Task: estimate the r2SCAN result for an O atom (bonded to 1 In and 2 Ga; to 3 In and 1 Ga without the defect; 3.45 Å from the defect) at an O vacancy holding two H (charge 0; as two H on metals; the missing O was bonded to 2 In and 2 Ga; nearest metals Ga at 1.6 Å, Ga at 1.9 Å, In at 2.9 Å, In at 3.4 Å and In at 3.5 Å) in amorphous In-Ga-Zn oxide (In:Ga:Zn = 3:2:1) (remark: not checked against measurements; a learned potential made the glass; includes a lasting rearrangement of the glass; with the core hole its sign may differ).
Answer: initial-state chemical shift of the O 1s binding energy from its mean in the defect-free film 0.01 eV and initial-state ΔBE(O 1s) vs. the same atom without the defect 0.21 eV

Q: What does r2SCAN give for an O atom (bonded to 1 In, 1 Ga and 1 Zn; 3.84 Å from the defect) at an O vacancy (charge 0; the missing O was bonded to 1 Ga and 3 Zn; nearest metals Zn at 1.4 Å, Ga at 1.6 Å, Zn at 2.4 Å, Zn at 2.6 Å and Zn at 3.3 Å) in amorphous 1:3:6 indium-gallium-zinc oxide (remark: not checked against measurements; a learned potential made the glass; includes a lasting rearrangement of the glass; with the core hole its sign may differ)?
A: The initial-state chemical shift of the O 1s binding energy from its mean in the defect-free film is -0.28 eV and the initial-state ΔBE(O 1s) vs. the same atom without the defect is -0.02 eV.

Q: What does r2SCAN give for an O atom (bonded to 2 Ga and 2 Zn; 2.91 Å from the defect) at an O vacancy holding two H (charge +2; as one H on metal and a hydroxyl; the missing O was bonded to 2 Ga and 1 Zn; nearest metals Ga at 1.9 Å, Ga at 1.9 Å, Ga at 2.9 Å, Zn at 3.0 Å and Zn at 3.3 Å) in amorphous Ga-Zn oxide (Ga:Zn = 1:2) (remark: not checked against measurements; a learned potential made the glass; without the cell's charged background, about 0.2 eV higher per unit of positive charge; with the core hole its sign may differ)?
A: The initial-state chemical shift of the O 1s binding energy from its mean in the defect-free film is -0.21 eV and the initial-state ΔBE(O 1s) vs. the same atom without the defect is -0.05 eV.

Task: estimate the r2SCAN result for an O atom (bonded to 2 Ga and 1 Zn; 3.58 Å from the defect) at an O vacancy (charge 0; the missing O was bonded to 3 Ga; nearest metals Ga at 1.5 Å, Ga at 1.9 Å, Ga at 2.2 Å, Ga at 3.1 Å and Zn at 3.4 Å) in gallium zinc oxide (amorphous, 2 Ga per 1 Zn) (remark: not checked against measurements; a learned potential made the glass; includes a lasting rearrangement of the glass; with the core hole its sign may differ).
Answer: initial-state chemical shift of the O 1s binding energy from its mean in the defect-free film 0.06 eV and initial-state ΔBE(O 1s) vs. the same atom without the defect 0.04 eV

Q: What does r2SCAN give for an O atom (bonded to 4 In; 3.65 Å from the defect) at an O vacancy (charge 0; the missing O was bonded to 3 In; nearest metals In at 1.5 Å, In at 1.9 Å, In at 2.7 Å, In at 2.8 Å and Zn at 2.9 Å) in indium zinc oxide (amorphous, 5 In per 1 Zn) (remark: not checked against measurements; a learned potential made the glass; with the core hole its sign may differ)?
A: The initial-state chemical shift of the O 1s binding energy from its mean in the defect-free film is 0.21 eV and the initial-state ΔBE(O 1s) vs. the same atom without the defect is 0.11 eV.

Q: What does r2SCAN give for an O atom (bonded to 1 In, 1 Ga and 2 Zn; 3.24 Å from the defect) at an O vacancy holding one H (charge -1; as H on metal; the missing O was bonded to 1 In, 1 Ga and 2 Zn; nearest metals Ga at 1.5 Å, Zn at 1.9 Å, In at 2.0 Å, Zn at 2.7 Å and Zn at 2.8 Å) in amorphous 5:1:6 indium-gallium-zinc oxide (remark: not checked against measurements; a learned potential made the glass; it may ionize in a larger cell; metals trap two of the electrons, and in HSE06 such forms are almost never as stable as charge +1; without the cell's charged background, about 0.2 eV higher per unit of positive charge; with the core hole its sign may differ)?
A: The initial-state chemical shift of the O 1s binding energy from its mean in the defect-free film is 0.12 eV and the initial-state ΔBE(O 1s) vs. the same atom without the defect is 0.04 eV.

Q: What does r2SCAN give for an O atom (bonded to 4 In; 3.24 Å from the defect) at interstitial H (charge -1; as a hydroxyl; nearest metals In at 2.5 Å, In at 2.5 Å, In at 2.7 Å, Zn at 2.8 Å and In at 2.9 Å) in indium zinc oxide (amorphous, 1 In per 1 Zn) (remark: not checked against measurements; a learned potential made the glass; it may ionize in a larger cell; metals trap two of the electrons, and in HSE06 such forms are almost never as stable as charge +1; without the cell's charged background, about 0.2 eV higher per unit of positive charge; with the core hole its sign may differ)?
A: The initial-state chemical shift of the O 1s binding energy from its mean in the defect-free film is 0.08 eV and the initial-state ΔBE(O 1s) vs. the same atom without the defect is -0.05 eV.

Task: estimate the r2SCAN result for an O atom (bonded to 2 In and 1 Ga; 3.04 Å from the defect) at an O vacancy (charge 0; the missing O was bonded to 3 In and 1 Ga; nearest metals In at 1.6 Å, In at 2.0 Å, Ga at 2.4 Å, In at 2.4 Å and In at 3.7 Å) in indium gallium oxide (amorphous, 1 In per 1 Ga) (remark: not checked against measurements; a learned potential made the glass; with the core hole its sign may differ).
Answer: initial-state chemical shift of the O 1s binding energy from its mean in the defect-free film 0.25 eV and initial-state ΔBE(O 1s) vs. the same atom without the defect 0.10 eV

Task: estimate the r2SCAN result for an O atom (bonded to 1 In and 2 Ga; 3.37 Å from the defect) at an O vacancy holding one H (charge +1; as H on metal; the missing O was bonded to 1 In and 2 Ga; nearest metals Ga at 1.8 Å, In at 2.2 Å, Ga at 2.5 Å, Ga at 3.4 Å and Ga at 3.8 Å) in amorphous 2:3:1 indium-gallium-zinc oxide (remark: not checked against measurements; a learned potential made the glass; without the cell's charged background, about 0.2 eV higher per unit of positive charge; with the core hole its sign may differ).
Answer: initial-state chemical shift of the O 1s binding energy from its mean in the defect-free film 0.36 eV and initial-state ΔBE(O 1s) vs. the same atom without the defect -0.01 eV

Q: What does r2SCAN give for an O atom (bonded to 2 In and 1 Ga; 3.76 Å from the defect) at an O vacancy with one H 2.2 Å away (charge -1; as H on metal; the missing O was bonded to 2 Ga and 1 Zn; the metals nearest to the vacant site are Ga at 1.6 Å, Ga at 1.6 Å, Zn at 2.1 Å, Ga at 3.2 Å and Zn at 3.4 Å) in melt-quenched amorphous InGaZnO<sub>4</sub> (quench rate 3 K/ps) (remark: not checked against measurements; a learned potential made the glass; metals trap two of the electrons, and in HSE06 such forms are almost never as stable as charge +1; without the cell's charged background, about 0.2 eV higher per unit of positive charge; with the core hole its sign may differ)?
A: The initial-state chemical shift of the O 1s binding energy from its mean in the defect-free film is -0.21 eV and the initial-state ΔBE(O 1s) vs. the same atom without the defect is -0.01 eV.

Task: estimate the r2SCAN result for an O atom (bonded to 2 Ga and 2 Zn; 3.11 Å from the defect) at interstitial H (charge -1; as a hydroxyl; nearest metals Ga at 2.4 Å, Ga at 2.6 Å, Zn at 2.7 Å, Ga at 2.8 Å and In at 3.0 Å) in amorphous In-Ga-Zn oxide (In:Ga:Zn = 1:4:1) (remark: not checked against measurements; a learned potential made the glass; it may ionize in a larger cell; metals trap two of the electrons, and in HSE06 such forms are almost never as stable as charge +1; without the cell's charged background, about 0.2 eV higher per unit of positive charge; with the core hole its sign may differ).
Answer: initial-state chemical shift of the O 1s binding energy from its mean in the defect-free film -0.14 eV and initial-state ΔBE(O 1s) vs. the same atom without the defect -0.22 eV

Task: estimate the r2SCAN result for an O atom (bonded to 3 Ga; 2.44 Å from the defect) at an O vacancy with two H 3.5 and 4.1 Å away (charge 0; as two H on metals; the missing O was bonded to 1 In and 2 Ga; the metals nearest to the vacant site are Ga at 2.0 Å, In at 2.0 Å, Ga at 2.3 Å, In at 3.0 Å and In at 3.5 Å) in indium gallium oxide (amorphous, 1 In per 2 Ga) (remark: not checked against measurements; a learned potential made the glass; with the core hole its sign may differ).
Answer: initial-state chemical shift of the O 1s binding energy from its mean in the defect-free film -0.32 eV and initial-state ΔBE(O 1s) vs. the same atom without the defect -0.16 eV

Task: estimate the r2SCAN result for an O atom (bonded to 3 Ga; 3.38 Å from the defect) at interstitial H (charge -1; as a hydroxyl; nearest metals Ga at 2.4 Å, Ga at 2.5 Å, Ga at 2.6 Å, Ga at 2.6 Å and Ga at 2.9 Å) in amorphous Ga-Zn oxide (Ga:Zn = 5:1) (remark: not checked against measurements; a learned potential made the glass; metals trap two of the electrons; includes a lasting rearrangement of the glass; without the cell's charged background, about 0.2 eV higher per unit of positive charge; with the core hole its sign may differ).
Answer: initial-state chemical shift of the O 1s binding energy from its mean in the defect-free film 0.08 eV and initial-state ΔBE(O 1s) vs. the same atom without the defect 0.10 eV

Task: estimate the r2SCAN result for an O atom (bonded to 4 In; 3.99 Å from the defect) at interstitial H (charge -1; as H on metal; nearest metals In at 1.8 Å, In at 1.9 Å, Zn at 2.6 Å, In at 3.2 Å and Zn at 3.5 Å) in indium zinc oxide (amorphous, 2 In per 1 Zn) (remark: not checked against measurements; a learned potential made the glass; usually not the lowest form at this charge; without the cell's charged background, about 0.2 eV higher per unit of positive charge; with the core hole its sign may differ).
Answer: initial-state chemical shift of the O 1s binding energy from its mean in the defect-free film 0.26 eV and initial-state ΔBE(O 1s) vs. the same atom without the defect -0.08 eV

Task: estimate the r2SCAN result for an O atom (bonded to 4 In; 3.40 Å from the defect) at interstitial H (charge -1; as a hydroxyl; nearest metals Zn at 2.5 Å, Zn at 2.6 Å, Ga at 2.7 Å, In at 2.9 Å and Zn at 3.0 Å) in amorphous 1:1:2 indium-gallium-zinc oxide (remark: not checked against measurements; a learned potential made the glass; metals trap two of the electrons, and in HSE06 such forms are almost never as stable as charge +1; includes a lasting rearrangement of the glass; without the cell's charged background, about 0.2 eV higher per unit of positive charge; with the core hole its sign may differ).
Answer: initial-state chemical shift of the O 1s binding energy from its mean in the defect-free film 0.07 eV and initial-state ΔBE(O 1s) vs. the same atom without the defect 0.17 eV

Task: estimate the r2SCAN result for an O atom (bonded to 2 In and 1 Ga; 3.23 Å from the defect) at an O vacancy holding two H (charge 0; as two H on metals; the missing O was bonded to 2 Ga and 1 Zn; nearest metals Ga at 1.6 Å, Ga at 2.1 Å, Zn at 2.1 Å, Ga at 3.2 Å and In at 3.5 Å) in amorphous In-Ga-Zn oxide (In:Ga:Zn = 10:1:1) (remark: not checked against measurements; a learned potential made the glass; includes a lasting rearrangement of the glass; with the core hole its sign may differ).
Answer: initial-state chemical shift of the O 1s binding energy from its mean in the defect-free film -0.60 eV and initial-state ΔBE(O 1s) vs. the same atom without the defect -0.58 eV

Task: estimate the r2SCAN result for an O atom (bonded to 3 In and 1 Ga; 3.13 Å from the defect) at an O vacancy (charge 0; the missing O was bonded to 2 In and 1 Ga; nearest metals In at 1.6 Å, Ga at 1.7 Å, In at 2.6 Å, In at 3.3 Å and In at 3.6 Å) in amorphous In-Ga oxide (In:Ga = 2:1) (remark: not checked against measurements; a learned potential made the glass; with the core hole its sign may differ).
Answer: initial-state chemical shift of the O 1s binding energy from its mean in the defect-free film 0.11 eV and initial-state ΔBE(O 1s) vs. the same atom without the defect -0.11 eV

Q: What does r2SCAN give for an O atom (bonded to 1 In, 1 Ga and 2 Zn; 3.04 Å from the defect) at an O vacancy with one H 3.6 Å away (charge -1; as H on metal; the missing O was bonded to 1 In, 2 Ga and 1 Zn; the metals nearest to the vacant site are Ga at 1.3 Å, In at 1.7 Å, Zn at 2.7 Å, Ga at 3.1 Å and Zn at 3.3 Å) in amorphous 2:1:3 indium-gallium-zinc oxide (remark: not checked against measurements; a learned potential made the glass; metals trap two of the electrons, and in HSE06 such forms are almost never as stable as charge +1; without the cell's charged background, about 0.2 eV higher per unit of positive charge; with the core hole its sign may differ)?
A: The initial-state chemical shift of the O 1s binding energy from its mean in the defect-free film is 0.43 eV and the initial-state ΔBE(O 1s) vs. the same atom without the defect is -0.20 eV.

Task: estimate the r2SCAN result for an O atom (bonded to 3 Ga; 2.68 Å from the defect) at an O vacancy holding one H (charge -1; as H on metal; the missing O was bonded to 3 Ga; nearest metals Ga at 1.9 Å, Ga at 2.1 Å, Ga at 2.2 Å, Ga at 3.2 Å and Ga at 3.3 Å) in amorphous In-Ga oxide (In:Ga = 1:5) (remark: not checked against measurements; a learned potential made the glass; metals trap two of the electrons, and in HSE06 such forms are almost never as stable as charge +1; without the cell's charged background, about 0.2 eV higher per unit of positive charge; with the core hole its sign may differ).
Answer: initial-state chemical shift of the O 1s binding energy from its mean in the defect-free film 0.06 eV and initial-state ΔBE(O 1s) vs. the same atom without the defect 0.25 eV

Task: estimate the r2SCAN result for an O atom (bonded to 3 In and 1 Ga; 3.08 Å from the defect) at an O vacancy holding two H (charge +2; as one H on metal and a hydroxyl; the missing O was bonded to 1 In and 2 Zn; nearest metals Zn at 1.9 Å, Zn at 2.0 Å, In at 2.1 Å, In at 3.3 Å and Ga at 3.4 Å) in amorphous 3:1:2 indium-gallium-zinc oxide (remark: not checked against measurements; a learned potential made the glass; without the cell's charged background, about 0.2 eV higher per unit of positive charge; with the core hole its sign may differ).
Answer: initial-state chemical shift of the O 1s binding energy from its mean in the defect-free film 0.64 eV and initial-state ΔBE(O 1s) vs. the same atom without the defect 0.23 eV

Task: estimate the r2SCAN result for an O atom (bonded to 4 Zn; 3.89 Å from the defect) at an O vacancy holding two H (charge +2; as one H on metal and a hydroxyl; the missing O was bonded to 1 In and 3 Zn; nearest metals In at 1.9 Å, Zn at 2.2 Å, Zn at 2.2 Å, Zn at 2.3 Å and In at 3.3 Å) in indium zinc oxide (amorphous, 1 In per 3 Zn) (remark: not checked against measurements; a learned potential made the glass; without the cell's charged background, about 0.2 eV higher per unit of positive charge; with the core hole its sign may differ).
Answer: initial-state chemical shift of the O 1s binding energy from its mean in the defect-free film -0.70 eV and initial-state ΔBE(O 1s) vs. the same atom without the defect -0.11 eV

Q: What does r2SCAN give for an O atom (bonded to 2 In and 1 Ga; 3.10 Å from the defect) at an O vacancy (charge 0; the missing O was bonded to 3 In and 1 Zn; nearest metals In at 1.9 Å, In at 2.2 Å, Zn at 2.5 Å, In at 2.6 Å and Ga at 3.2 Å) in amorphous 4:1:1 indium-gallium-zinc oxide (remark: not checked against measurements; a learned potential made the glass; with the core hole its sign may differ)?
A: The initial-state chemical shift of the O 1s binding energy from its mean in the defect-free film is 0.10 eV and the initial-state ΔBE(O 1s) vs. the same atom without the defect is 0.03 eV.

Q: What does r2SCAN give for an O atom (bonded to 1 In and 3 Zn; 3.46 Å from the defect) at interstitial H (charge +1; as a hydroxyl; nearest metals Zn at 2.4 Å, Zn at 2.5 Å, Zn at 2.5 Å, In at 2.6 Å and Zn at 2.6 Å) in indium zinc oxide (amorphous, 1 In per 2 Zn) (remark: not checked against measurements; a learned potential made the glass; without the cell's charged background, about 0.2 eV higher per unit of positive charge; with the core hole its sign may differ)?
A: The initial-state chemical shift of the O 1s binding energy from its mean in the defect-free film is 0.15 eV and the initial-state ΔBE(O 1s) vs. the same atom without the defect is 0.23 eV.

Task: estimate the r2SCAN result for an O atom (bonded to 2 Ga and 1 Zn; 3.02 Å from the defect) at interstitial H (charge -1; as H on metal; nearest metals In at 1.7 Å, Ga at 1.8 Å, Ga at 2.5 Å, Zn at 3.1 Å and Ga at 3.4 Å) in amorphous In-Ga-Zn oxide (In:Ga:Zn = 1:2:1) (remark: not checked against measurements; a learned potential made the glass; usually not the lowest form at this charge; includes a lasting rearrangement of the glass; without the cell's charged background, about 0.2 eV higher per unit of positive charge; with the core hole its sign may differ).
Answer: initial-state chemical shift of the O 1s binding energy from its mean in the defect-free film 0.25 eV and initial-state ΔBE(O 1s) vs. the same atom without the defect 0.33 eV